| Crystal | Symmetry | Case | Theory | Remark | Result |
|---|---|---|---|---|---|
| Al₂MnWO₈ | Cmmm, #65 | (010) face, 9.7 Å film | HISS | doubtful: it includes the strain energy of another functional's geometry | specific surface energy 0.4 J m⁻² |
| LaScZnIn | P4₂/mmc, #131 | - | DFT (PBEsol) | - | calculated bandgap energy 0.0 eV |
| In2Al3Sb5 | I-4m2 | (100) surface, 8.9 Å film | DFT (PBEsol) | - | EA 4.1 eV |
| Yb₂AgAuIn₄ | Amm2, #38 | - | DFT (r2SCAN) | doubtful: two programs disagree under PBEsol | E_form -0.5 eV per atom |